DFT results

Crystal, Space group, System, Functional, Result
BSe (boron monoselenide), R-3m, "(0001) biaxial strain, ε = -1%", r²SCAN+D3(BJ), lattice constant a 3.219 Å; lattice constant c 21.24 Å; density 4.695 g/cm³; mean distance to the nearest neighbour 1.878 Å; shortest distance from Se to its first shell of neighbours 2.076 Å; longest distance from Se to its first shell of neighbours 2.076 Å
Si4C3Ge, Pmm2, at 12 GPa, r²SCAN, lattice constant a 3.044 Å; lattice constant b 6.635 Å; lattice constant c 4.580 Å; density 3.967 g/cm³; mean distance to the nearest neighbour 1.919 Å; shortest distance from Ge to its first shell of neighbours 2.259 Å